With r²SCAN, we obtain for RbTcF5 (C2/c) an electron effective mass along c of 0.57 mₑ.

Calculations on monoclinic Ca2CrAsO6 (No. 11) with r2SCAN+U yield an electron effective mass along a of 0.78 mₑ, an electron effective mass along c of 0.82 mₑ and a me* along b of 2.3 mₑ.

Calculations on Ra2Mg(BO3)2 (R-3m) with r²SCAN yield an electron effective mass in the ab plane of 0.49 mₑ and an electron effective mass along c of 0.27 mₑ.

With r2SCAN+rVV10, we obtain for tetragonal La5GaTe8 (No. 82) an electron effective mass in the ab plane of 0.59 mₑ and an electron effective mass along c of 0.88 mₑ.